Calculated properties

InGa5PAs5 [P2], Fe substituting for Ga (site 2 of 3), 1 in 10 by r2SCAN meta-GGA -> a-axis lattice constant 5.694 Å, b-axis length 5.692 Å, c-axis length 9.031 Å, average distance from the impurity site to the 4 nearest atoms 2.427 Å, change in average atomic volume -0.167 %
ZrFeNi4 [F-43m], Pt substituting for Ni, 1 in 16 by r2SCAN meta-GGA -> a-axis lattice constant 6.754 Å, average distance from the impurity site to the 6 nearest atoms 2.483 Å, change in average atomic volume 2.291 %
RhIn2 [P4/mmm], Pd substituting for Rh, 1 in 8 by r2SCAN meta-GGA -> a-axis lattice constant 4.607 Å, c-axis length 3.004 Å, average distance from the impurity site to the 10 nearest atoms 2.813 Å, change in average atomic volume 0.522 %
Sn2Pt3 [Pnma] by r2SCAN meta-GGA -> a-axis lattice constant 7.572 Å, b-axis length 5.567 Å, c-axis length 8.885 Å, ρ 14.59 g/cc, mean nearest-neighbour distance 2.688 Å, shortest nearest-neighbor distance 2.631 Å